Task: estimate the SOGGA result for rhombohedral RhPtCu₂ (R3m, No. 160).
Answer: density of states within about 0.2 eV of the Fermi energy 1.171 states/eV per atom and avg. Fermi velocity vF 2.769 10⁵ m/s

Task: estimate the r²SCAN+SOC result for the (100) surface of Ta6Ru5Rh (C2/m) (18.7 Å film).
Answer: density of states within about 0.2 eV of the Fermi energy 0.750 states/eV per atom

Q: What does DFT-HSE06 give for Heusler VRu₂Ga(110) (4.2-Å-thick slab)?
A: The density of states within about 0.2 eV of the Fermi energy is 0.448 states/eV per atom.

Task: estimate the DFT-PBEsol result for monoclinic Rh₆CoPt₂ (C2/m, No. 12).
Answer: density of states within about 0.2 eV of the Fermi energy 1.390 states/eV per atom, spin polarisation near the Fermi level 6.03 %, shear modulus (VRH average) 148.9 GPa, isotropic Young's modulus in the Voigt–Reuss–Hill (VRH) scheme 379.7 GPa, highest spin magnetic moment among all atomic sites 1.813 Bohr magnetons and Poisson's ratio (Voigt–Reuss–Hill average) 0.275

Task: estimate the DFT (LDA) result for the (311) surface of γ′-Ni3Al (Pm-3m) (6.4 Å film).
Answer: density of states within about 0.2 eV of the Fermi energy 1.180 states/eV per atom, spin polarisation near the Fermi level -29.05 % and highest spin magnetic moment among all atomic sites 0.285 Bohr magnetons

Task: estimate the DFT-r2SCAN result for the (100) surface of Sc4Ru3Co (I4/mmm) (4.4 Å film).
Answer: density of states within about 0.2 eV of the Fermi energy 0.734 states/eV per atom, spin polarisation near the Fermi level -27.87 % and highest spin magnetic moment among all atomic sites 1.901 Bohr magnetons

Q: What does MS0 give for a slab model of the (010) surface of Ba₅ZnIn₂ (thickness t ≈ 7 Å (ordered-cell indices), La substitution at the outermost Ba sites)?
A: The density of states within about 0.2 eV of the Fermi energy is 1.137 states/eV per atom.

Task: estimate the SG4 result for monoclinic Hf₂PtGa₂(001) (C2/m, No. 12) (8.6-Å-thick slab).
Answer: density of states within about 0.2 eV of the Fermi energy 0.629 states/eV per atom